{"formula": "lone P atom on a substrate-free monolayer of hexagonal BN with one vacant N site", "case": "the relaxed defect's two sides differ, and one is called the upper", "xc": "r2SCAN+rVV10", "remark": "r2SCAN+rVV10 missed the one such barrier measured; only between two bound sites, not for getting free; leaving the opening costs more", "barrier to pass through the sheet from where it lands (from above) [eV]": 2.30, "barrier to pass through the sheet from where it lands (from below) [eV]": 2.30}
{"formula": "one Ru atom on a perfect, vacancy-free 1H-NbS₂ ML sheet (freestanding)", "xc": "RPBE on rev-vdW-DF2 geometries", "remark": "not checked against measurements", "out-of-plane migration barrier through the layer from the landing site [eV]": 1.96, "penetration barrier through the sheet from the most stable site [eV]": 2.96}